First-principles data

Compound; Symmetry; System; Method; ⁸⁷Sr quadrupolar coupling constant C_Q [MHz]; EFG asymmetry parameter η; net spin within the atom's Voronoi cell [electrons]; Integrated s spin density inside the atomic PAW sphere [electrons]
monoclinic hafnia; P2_1/c; W dopant on a Hf site complexed with a Sr dopant on a Hf site, charge -1, spin 1/2, about C1 symmetry, nucleus: Sr with 7 O at 2.28 to 2.46 Å, part of the defect, 3.32 Å from the atom with the most spin; hybrid DFT (HSE06); 45.0; 0.63; 0.000; 0.001